Simulation summary

LaMnCoGe [R3m] / DFT-LDA (remark: doubtful) / energy of mixing ΔE_mix (reference states: LaCo2Ge and LaMn2Ge, both in space group R-3m) 32.43 meV atom⁻¹